Computed values

Crystal  Space group  Case  Method  Remark  E_form [eV]
ordered GaTe0.5S0.5  -  neutral antisite Ga on the S sublattice (Ga_{S}) in a sheet, 48-atom cell, from the pure elements  r2SCAN+SOC  doubtful: it includes the strain energy of another functional's geometry  2.6
Ru2SrSiP  I4mm  neutral antisite P on the Ru sublattice (P_{Ru}), 25-atom cell, from the pure elements  MACE-MPA-0 (machine-learned potential)  -  2.4
Co4B3  C2/c  neutral B vacancy (10-fold site), 42-atom cell, B-rich  DFT (PBEsol)  -  1.8
Pb7S5Se2  I4/mmm  neutral missing S atom (v_{S}) (site 1 of 3), 28-atom cell, from the pure elements  DFT (PBEsol)  -  2.1
IrTiGe  P-6m2  neutral C interstitial (C_{i}), 36-atom cell, from the pure elements  hybrid DFT (HSE06)  doubtful: it includes the strain energy of another functional's geometry  1.7
ReTaSi  P31m  neutral antisite Re on the Si sublattice (Re_{Si}) (6-fold site), 27-atom cell, from the pure elements  vdW-DF3-opt2  -  2.7
Sc6As5Te  C2/m  neutral antisite Te on the As sublattice (Te_{As}) (site 1 of 3), 36-atom cell, from the pure elements  DFT (PBEsol)  -  0.5
RhRu15  Amm2  neutral antisite Rh on the Ru sublattice (Rh_{Ru}) (site 11 of 11), 48-atom cell, Ru-rich  hybrid DFT (HSE06)  doubtful: it includes the strain energy of another functional's geometry  -0.1
ZrPdTe4  P-3m1  neutral Te-on-Zr antisite, 24-atom cell, from the pure elements  rev-vdW-DF2  -  3.5
Ge3C2  Imm2  neutral H interstitial (H_{i}), 30-atom cell, Ge-rich  PET-MAD-S 1.6 (machine-learned potential)  -  1.1
AgAuS4  P2/c  neutral antisite Ag on the Au sublattice (Ag_{Au}), 24-atom cell, from the pure elements  DFT (r2SCAN)  -  0.4
ZnIr5Mg2B2  P4/mbm  neutral antisite Ir on the Zn sublattice (Ir_{Zn}), 40-atom cell, from the pure elements  DFT (r2SCAN)  doubtful  1.6